Computed values

r²SCAN gives Ir$_{2}$O$_{3}$F (#12) a volume of 11.3 Å³/atom.

r²SCAN predicts that AuGeNbO$_{5}$ (#143) has a density of 7.70 g/cm³, an energy above competing phases of 93 meV/atom and a cohesive energy of 5.36 eV/atom.

r²SCAN gives Cs$_{2}$InBi (#73) a density of 5.03 g/cm³, an energy above competing phases of 75 meV/atom and a cohesive energy of 1.93 eV/atom.

r²SCAN gives Rb$_{8}$C$_{2}$I$_{3}$Br$_{3}$ (#166) a calculated band gap of 2.57 eV.